DFT results

Hg3STe2 in Cmc2_1 was studied in Stillinger-Weber (force field), where its bulk modulus B equals 48 GPa.
V3Ni2 in I4/mmm (under uniaxial strain of +2% in the [001] direction, other dimensions fixed) was studied in r2SCAN, where its calculated bandgap energy equals 0.00 eV.
LiLuS2 in P-3m1 was studied in WC, where its heat of formation equals -1.85 eV per atom.
RbKS in F-43m was studied in LDA (remark: doubtful), where its harmonic average of the effective mass of holes over crystal directions equals 2.715 mₑ.